## AgMn(PO4)2 (C2/m)
r2SCAN+U results
largest atomic moment: 2.60 μB
magnetisation: 0.00 T